Computed values

We ran HSE06@PBE on ordered InOCl₀.₅Br₀.₅ in Pmm2 and found that its computed smallest direct gap is 3.264 eV.
When Au substituting for Hg in CdHgTe2 in P3m1 (1 in 9) is calculated with r²SCAN, the lattice constant a is 4.620 Å, the lattice constant c is 7.587 Å, the ⟨d_NN⟩ (dopant site, 4-fold coordination) is 2.730 Å and the volume change per atom is -1.099 %.
When Bi substituting for Te in Cd3S2Te in P3m1 (under -3% of biaxial strain in the (0001) plane (on the ordered crystal's own axes), 1 in 4) is calculated with LDA, the lattice constant a is 4.100 Å, the lattice constant c is 10.80 Å, the ⟨d_NN⟩ (dopant site, 4-fold coordination) is 2.768 Å and the volume change per atom is 0.883 %.
We ran revPBE on IrCoSi₂(001) surface in P2₁ (d_slab = 4.6 Å) (remark: doubtful: the k-mesh, or the interpolation on it, may be too coarse) and found that its vacuum work function is 4.5 eV.
When a (001) film of NiSi (about 14 Å thick, with Pd for the outermost Ni) is calculated with PBEsol, the vacuum work function is 4.6 eV.
We ran rev-vdW-DF2 on a sheet of SnPtS₄ in C2/m (thickness 1 layer) and found that its formation energy per atom is -0.4 eV per atom.
When MgHfOs2C4 in P4mm is calculated with r²SCAN, the mean density of states in a window of roughly ±0.4 eV centred on E_F is 0.452 states/eV per atom.
When MgCdZn₄S₄Se₂ in C222 is calculated with PET-OMat-S (machine-learned potential), the mean atomic volume is 23 Å³/atom.